zinc-blende Si0.5Ge0.5, Si monovacancy adjacent to a Ge monovacancy, an ordered alloy, charge -2, spin 1, about Cs symmetry, nucleus: Si with 3 Ge at 2.41 to 2.51 Å, 4.33 Å from the atom with the most spin, mean of 2 alike; PBEsol on HSE06 geometries (remark: not a gapped ground state in this method); net spin within the atom's Voronoi cell 0.049 electrons
m-hafnium oxide, O-site F, charge 0, spin 1/2, on the O site with 3 Hf at a mean 2.08 Å, about C1 symmetry, nucleus: Hf with 7 O at 2.07 to 2.25 Å, 3.2 Å from the atom with the most spin; r²SCAN on HSE06 geometries; net spin within the atom's Voronoi cell 0.149 electrons
diamond cubic Si in Fd-3m, interstitial Ru, charge -1, spin 1/2, about D2d symmetry, nucleus: Si with 4 Si at 2.35 to 2.36 Å, 4.48 Å from the atom with the most spin, mean of 4 alike; HSE06 hybrid DFT; net spin within the atom's Voronoi cell 0.003 electrons; p-orbital spin population in the atom's PAW sphere 0.001 electrons
gallium nitride, Co interstitial defect, charge +2, spin 3/2, about C3v symmetry, nucleus: Co with 3 N at 2.04 Å and 6 Ga at 2.32 to 2.58 Å, part of the defect and with the most spin; PBEsol on HSE06 geometries; net spin within the atom's Voronoi cell 2.202 electrons
α-quartz silica in P3221, trigonal, Cu interstitial defect adjacent to O-site C, charge +1, spin 1, about C1 symmetry, nucleus: Cu with 1 C at 1.90 Å and 3 O at 2.05 to 2.11 Å, part of the defect, 1.9 Å from the atom with the most spin; PBEsol on HSE06 geometries (remark: the ground state is unsure); net spin within the atom's Voronoi cell 0.520 electrons
4H-silicon carbide in P63mc, hexagonal, Si-site Y, 4H polytype, charge 0, spin 1/2, on the quasi-cubic site of Si, about Cs symmetry, nucleus: Si with 4 C at 1.87 to 1.89 Å, 4.46 Å from the atom with the most spin, mean of 2 alike; HSE06 hybrid DFT; net spin within the atom's Voronoi cell 0.011 electrons; p-orbital spin population in the atom's PAW sphere 0.007 electrons; d-projected spin magnetization within the atom's PAW sphere 0.002 electrons
diamond (carbon), Mg at a substitutional site, charge +1, spin 3/2, about Td symmetry, nucleus: C with 4 C at 1.52 to 1.54 Å, 3.69 Å from the atom with the most spin, mean of 12 alike; r²SCAN on HSE06 geometries; net spin within the atom's Voronoi cell 0.011 electrons
Si2N2O in Cmc21, vacancy of N, charge +2, spin 1/2, about C1 symmetry, nucleus: Si with 1 O at 1.59 Å and 2 N at 1.68 to 1.69 Å, 3.09 Å from the atom with the most spin; DD-PBE0 on HSE06 geometries (remark: this charge is never the stable one); net spin within the atom's Voronoi cell 0.277 electrons